Simulation summary

Q: What does optB88-vdW//rev-vdW-DF2 give for CC(O)O adsorbed on Mo(110) (remark: the same calculation in rev-vdW-DF2 missed its lab check)?
A: The formation energy relative to CH₄(g), H₂O(g) and H₂(g) is 1.72 eV.

Task: estimate the rev-vdW-DF2 result for SiBrCH₃* → SiCH₃* + Br* on the Si-terminated Mo₃Si(110) surface.
Answer: TS Si···Br distance (bond cleavage) 2.87 Å, magnitude of the TS imaginary frequency with the slab atoms held fixed 126 1/cm, total net Bader charge of the adsorbed species in the TS geometry -0.33 e and ZPE difference between transition state and initial state -0.02 eV

Task: estimate the HSE06 result for interstitial Fe in monoclinic HfO2 (P21/c) (charge +2, spin 2, about Ci symmetry, nucleus: Hf with 7 O at 2.03 to 2.24 Å, 3.79 Å from the atom with the most spin, mean of 2 alike) (remark: hardly checked against measurements for such a metal; the isotropic part lacks core polarization).
Answer: ¹⁷⁷Hf Fermi contact hyperfine interaction 1.60 MHz and ¹⁷⁷Hf anisotropic hyperfine parameter b (A∥ = a + 2b) 0.21 MHz

Q: What does HSE06 on r2SCAN geometries give for an O atom (bonded to 2 In and 2 Zn; 3.16 Å from the defect) at an O vacancy (charge +2; the missing O was bonded to 3 In and 1 Zn; nearest metals In at 2.4 Å, In at 2.5 Å, Zn at 2.7 Å, In at 2.9 Å and Zn at 3.1 Å) in amorphous multicomponent oxide with In, Ga and Zn cations in a mole ratio of 5:1:6 (remark: such values missed their lab check; a learned potential made the glass)?
A: The NQCC C_Q for ¹⁷O is -3.38 MHz.